Calculated properties

We ran r2SCAN+rVV10 on rhombohedral Tl$_2$SrSe$_2$ in R$\bar{3}$m, no. 166 and found that its calculated density is 6.93 g/cm3, its energy relative to the most stable decomposition products is 9 meV per atom and its cohesive energy is 3.61 eV atom⁻¹.
When orthorhombic TaPdAu$_2$ in Pmmn, no. 59 is calculated with r²SCAN, the calculated density is 17.11 g/cm3, the energy relative to the most stable decomposition products is 41 meV per atom, the cohesive energy is 4.89 eV atom⁻¹ and the D(E$_F$) is 0.53 per eV per atom.
We ran r2SCAN+D4 on orthorhombic LuSI in Pmmn, no. 59 and found that its calculated density is 5.62 g/cm3. Experimentally, LuSI (hexagonal) has a density of 5.7 g/cm³ (X-ray density).
We ran r2SCAN+rVV10 on rhombohedral ScHfI$_6$ in R3, no. 146 and found that its calculated density is 5.49 g/cm3, its energy relative to the most stable decomposition products is 57 meV per atom, its cohesive energy is 3.60 eV atom⁻¹ and its D(E$_F$) is 0.69 per eV per atom.
We ran GGA-PBEsol on tetragonal Cu$_2$ZrTeI$_4$ in I4, no. 79 and found that its calculated density is 5.91 g/cm3.
When monoclinic NaLi$_3$MoO$_5$ in Cc, no. 9 is calculated with r2SCAN+rVV10, the calculated density is 3.71 g/cm3, the energy relative to the most stable decomposition products is 33 meV per atom and the cohesive energy is 4.85 eV atom⁻¹.
We ran r²SCAN on hexagonal DyHgSn in P6$_3$/mmc, no. 194 and found that its calculated density is 10.38 g/cm3 and its D(E$_F$) is 0.119 per eV per atom.
We ran r2SCAN+rVV10 on Tl2PbSiTe4 in I-42m and found that its calculated density is 7.24 g/cm3, its energy relative to the most stable decomposition products is 23 meV per atom and its cohesive energy is 3.13 eV atom⁻¹.
We ran r²SCAN on cubic LiPt$_2$Ga in Fm$\bar{3}$m, no. 225 and found that its calculated density is 14.35 g/cm3, its energy relative to the most stable decomposition products is 33 meV per atom, its cohesive energy is 4.70 eV atom⁻¹ and its D(E$_F$) is 0.51 per eV per atom.
We ran r²SCAN on orthorhombic PtGeSe in Pmn2$_1$, no. 31 and found that its calculated density is 10.00 g/cm3, its energy relative to the most stable decomposition products is 35 meV per atom, its cohesive energy is 4.61 eV atom⁻¹ and its D(E$_F$) is 0.05 per eV per atom. Experimentally, PtGeSe (orthorhombic, Pca21) has a density of 10.52 g/cm³ (X-ray density).
When orthorhombic TiMoH$_3$ in Cmme, no. 67 is calculated with r²SCAN, the calculated density is 6.00 g/cm3, the energy relative to the most stable decomposition products is 118 meV per atom, the cohesive energy is 3.67 eV atom⁻¹ and the D(E$_F$) is 0.51 per eV per atom.
When tetragonal BaLaBi in I4/mmm, no. 139 is calculated with r2SCAN+rVV10, the calculated density is 6.81 g/cm3, the energy relative to the most stable decomposition products is 24 meV per atom, the cohesive energy is 3.96 eV atom⁻¹ and the D(E$_F$) is 0.87 per eV per atom.
We ran r2SCAN+rVV10 on rhombohedral Sr$_2$Ni$_5$Ge$_3$ in R$\bar{3}$m, no. 166 and found that its calculated density is 6.58 g/cm3, its energy relative to the most stable decomposition products is 6 meV per atom, its cohesive energy is 4.50 eV atom⁻¹ and its D(E$_F$) is 0.51 per eV per atom.
When tetragonal Na$_4$Cu$_2$OTe$_2$ in I4/mmm, no. 139 is calculated with r²SCAN, the calculated density is 2.63 g/cm3, the energy relative to the most stable decomposition products is 371 meV per atom and the cohesive energy is 2.78 eV atom⁻¹.
We ran r²SCAN on hexagonal Nb$_2$GeB$_2$ in P$\bar{6}$m2, no. 187 and found that its calculated density is 7.52 g/cm3, its energy relative to the most stable decomposition products is 20 meV per atom, its cohesive energy is 6.49 eV atom⁻¹ and its D(E$_F$) is 0.36 per eV per atom.
When NaNdTi2O6 in Pmn21 is calculated with r²SCAN, the calculated density is 5.25 g/cm3 and the energy relative to the most stable decomposition products is -1 meV per atom.